When Ni3Se (Cmcm) is calculated with MACE-MPA-0 (machine-learned potential) (remark: without LO-TO splitting), the maximum zone-center phonon frequency (no LO-TO splitting) is 298 cm-1.

When TiVO3 (Pm-3m) is calculated with r2SCAN (remark: not the ground state; without LO-TO splitting), the maximum zone-center phonon frequency (no LO-TO splitting) is 658 cm-1.

We ran PBEsol on a sheet of TiSSe (+1% uniaxial strain in its plane, at right angles to a shortest lattice vector) (remark: without LO-TO splitting) and found that its maximum zone-center phonon frequency (no LO-TO splitting) is 368 cm-1.

When C2N4O4S3 (C2/c) (pressurized to 3 GPa) is calculated with PET-OMAD-S+D3(BJ) (machine-learned potential) (remark: without LO-TO splitting), the maximum zone-center phonon frequency (no LO-TO splitting) is 1549 cm-1.

We ran PET-OMAD-S (machine-learned potential) on Ti2VMo2 (R-3m) (remark: without LO-TO splitting) and found that its maximum zone-center phonon frequency (no LO-TO splitting) is 264 cm-1.

When Mo2PtCo5 (Amm2) is calculated with MACE-MPA-0 (machine-learned potential) (remark: without LO-TO splitting), the maximum zone-center phonon frequency (no LO-TO splitting) is 240 cm-1.

We ran PET-OMat-S (machine-learned potential) on ZnPb4Se4Te (I4mm) (remark: without LO-TO splitting) and found that its maximum zone-center phonon frequency (no LO-TO splitting) is 207 cm-1.

We ran HSE06 on KScTe2 (P63/mmc) (remark: without LO-TO splitting) and found that its maximum zone-center phonon frequency (no LO-TO splitting) is 256 cm-1.

When W5Mn (Cmmm) is calculated with SevenNet-l3i5 (machine-learned potential) (remark: without LO-TO splitting), the maximum zone-center phonon frequency (no LO-TO splitting) is 199 cm-1.

When LiMnBi (P4/nmm) is calculated with r2SCAN (remark: not the ground state; without LO-TO splitting), the maximum zone-center phonon frequency (no LO-TO splitting) is 285 cm-1.

We ran PET-MAD-S 1.6 (machine-learned potential) on BaLaPt (P4/nmm) (remark: without LO-TO splitting) and found that its maximum zone-center phonon frequency (no LO-TO splitting) is 126 cm-1.

We ran PBEsol on CaGeTe2 (P4/mmm) (remark: without LO-TO splitting) and found that its maximum zone-center phonon frequency (no LO-TO splitting) is 201 cm-1.

When Sc4PdAg3 (P4/mmm) is calculated with PBEsol (remark: without LO-TO splitting), the maximum zone-center phonon frequency (no LO-TO splitting) is 236 cm-1.

We ran PET-OMat-S (machine-learned potential) on Nb8CuNi3In12 (R-3m) (remark: without LO-TO splitting) and found that its maximum zone-center phonon frequency (no LO-TO splitting) is 301 cm-1.

When half-Heusler ZrPdPb is calculated with EAM (force field) (remark: without LO-TO splitting), the maximum zone-center phonon frequency (no LO-TO splitting) is 140 cm-1.

We ran SevenNet-l3i5 (machine-learned potential) on W2Ir3Ni3 (P-6m2) (remark: without LO-TO splitting) and found that its maximum zone-center phonon frequency (no LO-TO splitting) is 242 cm-1.

When AlInSi2Te6 (P312) is calculated with PBEsol+D3 (remark: without LO-TO splitting), the maximum zone-center phonon frequency (no LO-TO splitting) is 497 cm-1.

We ran PET-OMat-S (machine-learned potential) on CrRu5 (P-62m) (remark: without LO-TO splitting) and found that its maximum zone-center phonon frequency (no LO-TO splitting) is 254 cm-1.

When Ag4Au5Mn (P2/m) is calculated with PET-OMat-S (machine-learned potential) (remark: not the ground state; without LO-TO splitting), the maximum zone-center phonon frequency (no LO-TO splitting) is 185 cm-1.

We ran MACE-MPA-0 (machine-learned potential) on Ag5Zn3 (Cmmm) (remark: without LO-TO splitting) and found that its maximum zone-center phonon frequency (no LO-TO splitting) is 158 cm-1.

When Ti4MnSe8 (C2/m) is calculated with PET-OMat-S (machine-learned potential) (remark: without LO-TO splitting), the maximum zone-center phonon frequency (no LO-TO splitting) is 306 cm-1.

We ran PBEsol on MnFeAu4Ga2 (P4/mmm) (remark: without LO-TO splitting) and found that its maximum zone-center phonon frequency (no LO-TO splitting) is 199 cm-1.

We ran PBEsol on Zr2N2O (I4/mmm) (+2% equibiaxial strain in (100)) (remark: without LO-TO splitting) and found that its maximum zone-center phonon frequency (no LO-TO splitting) is 717 cm-1.

When ScZr3Co8 (R3m) is calculated with MACE-MPA-0 (machine-learned potential) (remark: without LO-TO splitting), the maximum zone-center phonon frequency (no LO-TO splitting) is 282 cm-1.

We ran rVV10 on MnPt2PdCo2 (P4mm) (remark: without LO-TO splitting) and found that its maximum zone-center phonon frequency (no LO-TO splitting) is 242 cm-1.

When V2MoO6 (P-31m) is calculated with MACE-MPA-0 (machine-learned potential) (remark: without LO-TO splitting), the maximum zone-center phonon frequency (no LO-TO splitting) is 448 cm-1.

When Zr3GeP (Cmcm) is calculated with PBEsol (remark: without LO-TO splitting), the maximum zone-center phonon frequency (no LO-TO splitting) is 482 cm-1.

When C14H12N2O4 (P-1) is calculated with r²SCAN+D3(BJ) (remark: without LO-TO splitting), the maximum zone-center phonon frequency (no LO-TO splitting) is 3231 cm-1.

We ran PET-OMat-S (machine-learned potential) on FePd4Mn4 (C2/m) (remark: not the ground state; without LO-TO splitting) and found that its maximum zone-center phonon frequency (no LO-TO splitting) is 241 cm-1.

When Zr3NbFe2 (P4/mmm) is calculated with PBEsol (remark: without LO-TO splitting), the maximum zone-center phonon frequency (no LO-TO splitting) is 252 cm-1.

When CdPb2Br6 (R-3m) is calculated with rVV10 (remark: without LO-TO splitting), the maximum zone-center phonon frequency (no LO-TO splitting) is 154 cm-1.

When Ta2WMoN4 (P3m1) is calculated with PET-OMAD-S (machine-learned potential) (remark: without LO-TO splitting), the maximum zone-center phonon frequency (no LO-TO splitting) is 646 cm-1.